## ordered SnGe0.5Si1.5N4 [Pm, no. 6]
DFT (PBE) results
unit-cell parameter a: 8.074 Å
unit-cell parameter b: 3.117 Å
cell parameter along the c axis: 8.078 Å
D_calc: 4.687 g cm⁻³
avg. NN distance rNN: 1.800 Å
lattice angle β of the conventional cell: 118.0 deg

## PbMg(100) slab [Pmma, no. 51], film 10.7 angstroms in thickness
SevenNet-0 (machine-learned potential) results
surface energy: 0.26 J/m2

## In3Al2GaN6 [Cm]
r2SCAN meta-GGA results
volume: 13.1 Å^3/atom

## WGeSi [I4mm, no. 107]
DFT (PBEsol) results
average DOS within approximately ±0.4 eV of the Fermi level: 0.198 states/eV per atom
G_Hill: 167.4 GPa
Young's modulus (Voigt–Reuss–Hill average): 397.7 GPa
C11: 385.7 GPa
C12: 137.2 GPa
C13: 103.1 GPa

## FeCu3Sb2 [P4mm, no. 99]
WC results
calculated energy gap: 0.00 eV

## ordered Sc0.5Al0.5N(11-20) slab [R-3m, no. 166], film 6.1 angstroms in thickness
PET-OMat-S (machine-learned potential) results
surface energy: 2.29 J/m2

## CuMnAs [P4/nmm], (100) surface, 5.3 Å film
DFT (PBEsol) results
remark: not the ground state
avg. NN distance rNN: 2.431 Å
slab thickness d between the centres of the outermost atoms: 3.906 Å
shortest interatomic contact: 2.406 Å

## As2Se3 [C2/m, no. 12], two-dimensional crystal, 2 monolayers
PBE+rVV10L results
ionization potential (IP): 5.21 eV